{"formula": "ScPd4Ga2Al", "sg": "R-3m", "xc": "r2SCAN", "volume [Å³/atom]": 15.2}
{"formula": "In₆GaAs₇", "sg": "I4̄m2, no. 119", "case": "Pb on the In site (site 1 of 3), 1 out of 12", "xc": "PBEsol", "substitution energy [eV]": 1.18}
{"formula": "(110) L21 YAg₂In surface", "case": "thickness t = 7.3 Å", "xc": "HSE06", "work function [eV]": 3.78}
{"formula": "chalcopyrite CdSiAs₂", "sg": "I4̄2d, no. 122", "case": "N on the As site, 1 out of 16", "measured": "undoped CdSiAs2 (I-42d): band gap = 1.6 eV", "xc": "r2SCANh", "calculated widest gap near the Fermi level [eV]": 1.222, "calculated gap between filled and empty levels [eV]": 1.222}